First-principles data

When an O atom (bonded to 2 In, 1 Ga and 1 Zn; 3.97 Å from the defect) at an O vacancy (charge 0; the missing O was bonded to 2 Ga and 2 Zn; nearest metals Ga at 1.5 Å, Ga at 1.6 Å, Zn at 2.5 Å, Zn at 3.3 Å and Zn at 3.6 Å) in amorphous InGaZnO4 of low density (5.24 g/cm³) is calculated with r²SCAN (remark: not checked against measurements; a learned potential made the glass; with the core hole its sign may differ), the initial-state O 1s binding-energy shift (relative to its element's mean in the defect-free film) is 0.64 eV and the initial-state O 1s binding-energy shift (relative to the same atom without the defect) is -0.15 eV.